Relaxed structures from a DFT study of the Ga vacancy at the perfect basal screw dislocation in GaN (P63mc)

They can include metastable forms and reference structures, such as a clean host or a free molecule. Learned potentials proposed many of the starting structures, and made any amorphous part.

The defect in the dipole's cell (Ga287N288, net moment 1 μB), relaxed in r2SCAN:
575
Lattice="16.6421 -15.5336 1.5917 16.5744 15.5336 -1.592 0 0 12.7345" pbc="T T T"
N 23.255 7.504 -0.753
Ga 10.363 8.089 -0.613
N 12.204 7.458 -0.463
Ga 21.423 8.106 -0.524
N 21.429 10.055 -0.51
Ga 12.201 10.683 -0.492
N 21.445 4.88 -0.36
Ga 12.22 5.506 -0.395
N 17.735 7.457 -0.393
Ga 15.896 8.094 -0.387
N 15.894 10.045 -0.409
Ga 17.735 10.679 -0.406
N 15.906 4.866 -0.275
Ga 17.742 5.507 -0.271
N 17.726 12.631 -0.347
Ga 15.887 13.268 -0.33
N 12.196 2.269 -0.145
Ga 15.885 2.916 -0.07
N 17.714 2.274 0.002
N 26.11 2.291 -0.039
Ga 21.352 2.934 0.027
Ga 29.724 2.924 0.01
Ga 24.438 3.146 0.111
N 15.913 -0.315 0.191
Ga 12.23 0.324 0.205
Ga 17.746 0.323 0.211
N 22.997 2.12 0.183
N 3.863 2.267 0.182
Ga 15.923 -2.264 0.331
N 12.244 -2.902 0.39
N 17.76 -2.906 0.38
N 21.407 -0.361 0.369
N 10.419 -0.317 0.381
Ga 10.408 -2.261 0.518
Ga 21.436 -2.288 0.513
Ga 26.111 5.574 0.451
N 10.412 -5.471 0.605
Ga 23.224 0.32 0.604
Ga 7.61 2.901 0.557
N 7.617 4.85 0.613
Ga 23.307 -4.847 0.709
N 23.291 -2.889 0.731
N 24.294 4.927 0.783
Ga 24.212 8.107 0.808
Ga 6.7 -4.852 0.899
N 6.687 -2.896 0.938
N 27.004 -5.49 0.951
Ga 26.994 -2.251 1.044
Ga 9.444 5.492 0.976
N 9.43 7.445 0.963
N 26.988 -0.292 1.145
N 20.498 7.454 1.091
Ga 13.133 8.095 1.134
N 13.13 10.046 1.105
Ga 20.502 10.677 1.1
N 28.833 -2.897 1.174
Ga 4.851 -2.278 1.15
N 13.149 4.865 1.222
Ga 20.511 5.503 1.237
N 14.972 7.458 1.207
Ga 18.661 8.091 1.189
N 18.661 10.042 1.178
Ga 14.971 10.68 1.183
N 14.963 12.631 1.249
Ga 6.642 0.344 1.294
Ga 28.827 0.327 1.326
N 9.388 2.251 1.26
N 18.672 4.863 1.329
Ga 14.984 5.507 1.301
Ga 18.655 13.264 1.251
N 4.835 -0.326 1.362
N 32.523 -0.314 1.394
Ga 1.142 0.325 1.436
Ga 13.129 2.917 1.436
N 14.959 2.275 1.531
N 14.989 -13.259 1.621
N 28.835 2.276 1.601
Ga 18.633 2.912 1.59
Ga 27.037 2.959 1.625
Ga 18.687 -12.616 1.707
N 20.44 2.262 1.679
Ga 15.027 -10.027 1.843
N 13.164 -0.314 1.812
N 18.657 -0.327 1.834
Ga 14.99 0.326 1.764
Ga 4.798 2.921 1.815
N 13.194 -10.665 1.858
N 18.708 -10.666 1.876
N 15.003 -2.903 1.933
Ga 20.491 0.315 1.916
Ga 20.541 -10.025 1.985
N 15.017 -8.077 1.954
Ga 13.181 -7.431 1.995
Ga 18.698 -7.444 2.002
N 13.175 -5.485 2.043
N 18.693 -5.497 2.018
Ga 15.012 -4.851 1.987
Ga 13.166 -2.261 1.96
Ga 18.679 -2.274 1.972
Ga 9.438 0.321 1.964
N 6.588 2.235 2.012
N 27.035 4.888 1.996
N 20.538 -8.077 2.104
N 9.49 -8.029 2.139
Ga 20.533 -4.869 2.114
N 9.461 -2.893 2.147
N 20.513 -2.927 2.097
Ga 9.476 -4.84 2.213
Ga 6.667 5.485 2.194
Ga 24.235 -7.448 2.323
N 24.237 -5.492 2.316
Ga 24.22 -2.237 2.344
N 24.215 -0.273 2.284
Ga 23.288 5.492 2.434
N 23.28 7.441 2.414
N 7.64 -5.477 2.471
Ga 26.072 -4.846 2.529
Ga 7.635 -2.259 2.522
N 26.057 -2.889 2.607
N 10.389 4.853 2.608
Ga 10.363 8.087 2.567
N 3.918 -2.905 2.744
N 7.678 -0.316 2.741
Ga 26.033 0.334 2.743
N 12.203 7.457 2.719
Ga 21.441 8.08 2.656
N 21.438 10.033 2.672
Ga 12.202 10.678 2.69
Ga 29.765 -2.264 2.787
Ga 10.372 2.91 2.85
N 21.479 4.834 2.819
Ga 12.218 5.505 2.786
N 17.739 7.454 2.792
Ga 15.899 8.092 2.797
N 15.898 10.043 2.774
Ga 17.74 10.674 2.779
N 17.732 12.626 2.836
N 29.763 -0.311 2.908
N 15.91 4.866 2.909
Ga 17.75 5.504 2.913
Ga 15.894 13.263 2.852
N 2.074 -0.32 3.003
Ga 3.901 0.332 3
Ga 31.6 0.322 3.001
N 12.194 2.268 3.032
Ga 15.878 2.916 3.114
Ga 15.924 -12.618 3.236
N 17.701 2.271 3.191
N 26.117 2.287 3.198
Ga 29.762 2.923 3.218
N 17.755 -13.262 3.267
Ga 21.387 2.883 3.258
N 15.947 -10.669 3.423
N 15.908 -0.318 3.377
Ga 12.229 0.322 3.387
Ga 17.738 0.321 3.399
N 3.863 2.267 3.361
Ga 12.291 -10.009 3.478
Ga 17.781 -10.029 3.469
Ga 15.921 -2.266 3.515
N 21.47 -10.662 3.578
N 12.26 -8.062 3.593
N 17.774 -8.081 3.582
Ga 15.938 -7.439 3.55
N 15.932 -5.491 3.58
Ga 17.77 -4.858 3.601
Ga 12.253 -4.846 3.642
N 12.244 -2.902 3.573
N 17.756 -2.91 3.565
N 21.403 -0.363 3.557
N 10.418 -0.319 3.565
Ga 26.137 5.569 3.647
Ga 10.427 -7.406 3.721
Ga 21.469 -7.447 3.714
N 21.47 -5.495 3.721
Ga 10.407 -2.263 3.704
Ga 21.432 -2.292 3.696
Ga 7.61 2.9 3.74
Ga 24.47 3.069 3.652
N 10.413 -5.467 3.79
N 7.616 4.849 3.796
N 23.304 -8.095 3.89
Ga 23.306 -4.849 3.892
N 23.29 -2.891 3.921
Ga 23.219 0.298 3.851
N 22.979 2.152 3.953
N 24.321 4.922 3.98
Ga 24.214 8.064 4.001
N 27.005 -5.493 4.13
Ga 6.702 -4.854 4.089
N 6.687 -2.899 4.125
N 9.431 7.442 4.146
Ga 26.999 -2.256 4.23
Ga 9.444 5.489 4.159
Ga 4.851 -2.278 4.336
N 26.999 -0.3 4.333
N 20.513 7.428 4.272
Ga 13.132 8.092 4.316
N 13.133 10.042 4.286
Ga 20.51 10.665 4.283
N 28.837 -2.904 4.357
N 9.388 2.251 4.443
N 13.143 4.864 4.403
Ga 20.538 5.474 4.419
N 14.971 7.458 4.388
Ga 18.673 8.081 4.371
N 18.668 10.033 4.361
Ga 14.974 10.675 4.365
N 14.971 12.625 4.431
Ga 18.658 13.259 4.435
N 4.833 -0.326 4.546
Ga 6.641 0.344 4.478
Ga 28.837 0.322 4.513
N 18.685 4.86 4.514
Ga 14.978 5.508 4.479
N 32.536 -0.32 4.574
Ga 1.152 0.322 4.619
Ga 13.117 2.917 4.616
N 14.94 2.273 4.707
N 15.013 -13.263 4.813
N 28.851 2.272 4.798
Ga 18.61 2.91 4.778
Ga 18.688 -12.616 4.882
Ga 14.982 0.324 4.947
N 20.408 2.253 4.895
Ga 27.048 2.952 4.881
N 13.202 -10.665 5.05
Ga 15.035 -10.025 5.029
N 13.158 -0.317 4.995
N 18.653 -0.332 5.023
Ga 4.796 2.919 4.997
N 18.706 -10.666 5.055
N 15.019 -8.076 5.139
N 15.001 -2.905 5.117
Ga 13.164 -2.263 5.144
Ga 9.438 0.321 5.147
Ga 20.483 0.314 5.101
Ga 20.541 -10.026 5.167
Ga 13.184 -7.429 5.183
Ga 18.698 -7.444 5.184
N 13.174 -5.485 5.228
N 18.693 -5.497 5.201
Ga 15.012 -4.852 5.171
Ga 18.674 -2.277 5.157
N 6.587 2.235 5.195
N 27.044 4.884 5.198
N 20.537 -8.079 5.286
N 9.501 -8.038 5.326
Ga 20.532 -4.869 5.299
N 9.459 -2.902 5.333
N 20.512 -2.923 5.287
Ga 9.472 -4.852 5.401
Ga 6.666 5.483 5.378
Ga 24.236 -7.454 5.505
N 24.239 -5.499 5.497
Ga 24.234 -2.267 5.534
N 24.244 -0.295 5.496
N 23.293 7.379 5.613
N 7.637 -5.509 5.654
Ga 26.076 -4.861 5.713
Ga 7.635 -2.26 5.707
Ga 23.337 5.402 5.69
N 26.066 -2.908 5.79
N 10.388 4.853 5.793
Ga 10.365 8.079 5.751
Ga 21.456 8.058 5.838
N 3.921 -2.915 5.928
N 7.677 -0.316 5.924
Ga 26.065 0.337 5.94
N 12.206 7.454 5.903
N 21.444 10.017 5.854
Ga 12.208 10.671 5.874
Ga 29.775 -2.274 5.968
Ga 10.371 2.909 6.035
N 21.498 4.802 6.025
Ga 12.218 5.503 5.97
N 17.734 7.456 5.968
Ga 15.895 8.092 5.977
N 15.897 10.042 5.958
Ga 17.74 10.672 5.959
N 17.732 12.623 6.02
Ga 15.893 13.26 6.039
N 29.787 -0.324 6.083
N 15.898 4.868 6.087
Ga 17.737 5.509 6.084
N 2.075 -0.323 6.189
Ga 3.901 0.331 6.186
Ga 31.619 0.317 6.181
N 12.192 2.268 6.218
Ga 15.846 2.919 6.289
N 17.777 -13.266 6.449
Ga 15.956 -12.617 6.416
N 17.651 2.265 6.355
N 26.102 2.27 6.412
Ga 29.826 2.924 6.384
N 3.866 2.266 6.548
Ga 21.372 2.88 6.459
N 15.956 -10.668 6.606
N 15.898 -0.321 6.561
Ga 12.227 0.322 6.571
Ga 17.725 0.32 6.579
Ga 12.299 -10.009 6.674
Ga 17.789 -10.026 6.653
Ga 15.941 -7.438 6.735
Ga 15.917 -2.268 6.699
N 10.416 -0.321 6.748
N 21.433 -0.339 6.747
N 21.468 -10.663 6.76
N 12.263 -8.063 6.78
N 17.778 -8.079 6.766
N 15.932 -5.491 6.764
Ga 17.77 -4.858 6.786
Ga 12.251 -4.848 6.827
N 12.242 -2.905 6.757
N 17.754 -2.911 6.751
Ga 21.466 -7.451 6.898
Ga 10.425 -7.42 6.918
N 21.466 -5.5 6.906
Ga 10.405 -2.265 6.887
Ga 21.437 -2.293 6.881
Ga 7.609 2.9 6.925
Ga 26.122 5.531 6.86
N 10.412 -5.478 6.977
N 7.616 4.849 6.98
N 23.304 -8.097 7.073
Ga 23.303 -4.866 7.074
N 23.288 -2.912 7.102
Ga 23.287 0.166 7.077
Ga 24.21 8.064 7.186
N 27.011 -5.504 7.313
Ga 6.705 -4.861 7.27
N 6.688 -2.905 7.307
N 24.32 4.821 7.27
Ga 9.444 5.488 7.344
N 9.433 7.441 7.332
Ga 27.013 -2.276 7.412
N 20.499 7.44 7.443
N 28.851 -2.914 7.54
Ga 4.853 -2.28 7.519
N 27.04 -0.333 7.504
Ga 13.131 8.091 7.502
Ga 18.662 8.086 7.55
N 13.131 10.041 7.475
N 18.664 10.037 7.544
Ga 20.507 10.664 7.461
N 9.388 2.251 7.629
Ga 24.739 2.967 7.641
N 13.143 4.864 7.588
Ga 20.503 5.499 7.591
N 14.971 7.458 7.572
Ga 14.972 10.675 7.55
N 14.969 12.624 7.618
Ga 18.657 13.258 7.619
N 4.835 -0.329 7.73
Ga 6.641 0.344 7.662
Ga 28.871 0.293 7.689
N 23.054 2.047 7.685
N 18.655 4.87 7.683
Ga 14.978 5.508 7.664
N 32.534 -0.322 7.766
Ga 1.151 0.32 7.806
Ga 13.116 2.917 7.805
N 14.94 2.275 7.9
Ga 18.549 2.923 7.921
N 15.058 -13.269 7.988
N 28.976 2.239 7.961
N 20.322 2.26 7.991
Ga 27.236 2.928 8.01
Ga 18.69 -12.618 8.071
Ga 14.98 0.325 8.133
N 13.218 -10.666 8.235
N 18.708 -10.668 8.24
Ga 15.047 -10.022 8.215
N 13.157 -0.317 8.18
N 18.649 -0.332 8.199
Ga 4.796 2.92 8.184
N 15.025 -8.075 8.324
N 15 -2.904 8.302
Ga 13.163 -2.264 8.329
Ga 18.674 -2.277 8.341
Ga 9.438 0.32 8.331
Ga 20.469 0.323 8.281
Ga 20.542 -10.028 8.351
Ga 13.189 -7.427 8.368
Ga 18.699 -7.442 8.369
N 13.176 -5.483 8.412
N 18.695 -5.493 8.386
Ga 15.013 -4.851 8.356
N 6.587 2.234 8.38
N 27.074 4.863 8.387
N 9.491 -8.065 8.514
N 20.536 -8.081 8.471
Ga 20.534 -4.864 8.484
N 9.46 -2.902 8.516
N 20.515 -2.913 8.471
Ga 9.473 -4.852 8.585
Ga 6.666 5.483 8.563
Ga 24.236 -7.457 8.69
N 24.241 -5.502 8.684
Ga 24.253 -2.331 8.725
N 24.297 -0.413 8.658
N 7.639 -5.508 8.833
N 23.262 7.43 8.784
Ga 26.087 -4.878 8.899
Ga 7.635 -2.261 8.89
Ga 23.291 5.448 8.914
Ga 10.365 8.079 8.94
N 26.089 -2.934 8.975
N 10.389 4.852 8.978
Ga 21.437 8.077 9.018
N 21.434 10.033 9.038
N 3.92 -2.915 9.108
N 7.678 -0.318 9.107
Ga 26.073 0.342 9.069
N 22.842 2.017 9.071
N 12.207 7.453 9.089
N 15.894 10.044 9.143
Ga 12.202 10.677 9.06
Ga 17.736 10.676 9.143
Ga 29.772 -2.276 9.159
Ga 10.371 2.909 9.221
N 21.418 4.871 9.189
Ga 12.22 5.503 9.156
N 17.734 7.459 9.154
Ga 15.894 8.094 9.163
N 17.729 12.627 9.204
Ga 15.89 13.263 9.224
N 29.779 -0.327 9.287
N 25.991 2.288 9.312
N 15.899 4.868 9.273
Ga 17.736 5.511 9.273
N 2.075 -0.324 9.376
Ga 3.901 0.331 9.37
Ga 31.61 0.316 9.373
N 12.193 2.269 9.407
Ga 15.859 2.919 9.482
Ga 21.237 2.97 9.533
N 17.776 -13.267 9.639
Ga 15.954 -12.62 9.614
N 17.677 2.274 9.551
Ga 29.807 2.923 9.607
N 15.905 -0.317 9.744
N 3.865 2.266 9.733
N 15.959 -10.67 9.795
Ga 17.79 -10.027 9.839
Ga 12.228 0.323 9.756
Ga 17.733 0.325 9.764
N 21.469 -10.663 9.946
Ga 12.306 -9.999 9.861
Ga 15.943 -7.436 9.921
N 15.934 -5.489 9.949
N 12.242 -2.905 9.942
N 17.756 -2.907 9.936
Ga 15.919 -2.265 9.883
N 10.417 -0.319 9.932
N 21.447 -0.326 9.916
N 12.267 -8.058 9.962
N 17.779 -8.079 9.95
Ga 12.25 -4.851 10.011
Ga 17.771 -4.855 9.972
Ga 26.011 5.51 10.041
Ga 21.466 -7.452 10.081
Ga 10.42 -7.429 10.102
N 21.466 -5.503 10.087
Ga 10.407 -2.263 10.07
Ga 21.451 -2.28 10.064
Ga 23.297 0.298 10.124
Ga 7.609 2.9 10.109
N 10.413 -5.48 10.158
N 7.616 4.849 10.165
N 23.305 -8.097 10.259
Ga 23.303 -4.872 10.265
N 23.287 -2.922 10.291
Ga 6.7 -4.858 10.45
N 24.235 4.91 10.447
Ga 24.206 8.081 10.353
N 27.01 -5.505 10.507
N 6.687 -2.901 10.488
Ga 9.445 5.488 10.529
N 9.432 7.441 10.518
Ga 27 -2.252 10.591
N 20.494 7.463 10.637
Ga 20.501 10.676 10.644
N 28.835 -2.904 10.728
Ga 4.851 -2.279 10.7
N 26.999 -0.289 10.686
Ga 13.132 8.094 10.686
Ga 18.657 8.095 10.737
N 13.13 10.045 10.659
N 18.659 10.045 10.729
Ga 14.969 10.68 10.735
Ga 6.642 0.344 10.845
N 9.388 2.252 10.813
N 13.147 4.864 10.774
Ga 20.492 5.521 10.795
N 14.972 7.459 10.758
N 14.959 12.632 10.801
Ga 18.654 13.263 10.802
N 4.835 -0.327 10.914
Ga 28.828 0.336 10.868
N 18.658 4.867 10.874
Ga 14.981 5.508 10.852
N 32.531 -0.321 10.954
Ga 1.147 0.322 10.991
Ga 13.124 2.917 10.991
Ga 26.91 2.951 11.048
N 14.951 2.276 11.089
N 28.777 2.288 11.111
Ga 18.613 2.917 11.118
N 15.044 -13.269 11.191
N 20.438 2.277 11.173
Ga 18.689 -12.618 11.259
Ga 14.985 0.326 11.317
N 13.222 -10.665 11.422
N 18.708 -10.667 11.427
Ga 15.046 -10.021 11.402
N 13.161 -0.315 11.364
N 18.672 -0.317 11.377
Ga 4.796 2.92 11.368
Ga 20.542 -10.027 11.537
N 15.024 -8.073 11.508
Ga 15.013 -4.85 11.54
N 15.002 -2.902 11.486
Ga 13.165 -2.263 11.511
Ga 18.683 -2.268 11.521
Ga 9.438 0.321 11.515
Ga 20.509 0.327 11.466
N 27.023 4.87 11.545
Ga 13.187 -7.429 11.554
Ga 18.7 -7.442 11.554
N 13.176 -5.484 11.597
N 18.695 -5.494 11.569
N 20.517 -2.918 11.643
N 6.587 2.234 11.564
N 9.482 -8.055 11.689
N 20.537 -8.08 11.656
Ga 20.534 -4.864 11.664
N 9.461 -2.896 11.698
Ga 6.666 5.485 11.746
Ga 9.472 -4.847 11.763
N 24.235 -0.294 11.793
Ga 24.238 -7.454 11.877
N 24.241 -5.499 11.871
Ga 24.226 -2.255 11.884
N 7.638 -5.49 12.015
Ga 23.266 5.555 11.971
Ga 26.076 -4.851 12.079
Ga 7.635 -2.26 12.072
N 26.063 -2.894 12.154
N 10.391 4.853 12.162
N 3.917 -2.906 12.292
Ga 29.762 -2.26 12.337
N 7.679 -0.316 12.291
Ga 26.04 0.342 12.276
Ga 10.374 2.91 12.404
N 29.756 -0.305 12.457
N 2.073 -0.321 12.559
Ga 3.9 0.332 12.553
Ga 31.594 0.325 12.551
N 17.77 -13.266 12.826
Ga 15.947 -12.618 12.804
N 15.958 -10.669 12.981
Ga 12.268 -10.02 13.022
Ga 17.788 -10.027 13.024
N 21.469 -10.663 13.13
N 12.255 -8.068 13.141
N 17.778 -8.079 13.134
Ga 15.942 -7.437 13.105
N 15.935 -5.489 13.132
Ga 17.772 -4.854 13.153
Ga 12.25 -4.846 13.193
Ga 10.418 -7.416 13.262
Ga 21.469 -7.446 13.265
N 21.471 -5.494 13.269
N 23.304 -8.095 13.443
